DFT results

| formula | symmetry | system | theory | result |
|---|---|---|---|---|
| ordered Sc₀.₅Al₀.₂₅Ga₀.₂₅N | Pm | superlattice, 1/1 stacking | AM05 | hole conductivity effective mass (directional harmonic mean) 1.407 m₀ |
| fergusonite LuNbO₄ | - | - | r2SCAN | mean atomic volume 11.9 Å³/atom |